DFT results

* GeSnO₄ [P2₁/c], (001) slab, thickness t = 10.3 Å: HSE06@PBE electron affinity 5.94 eV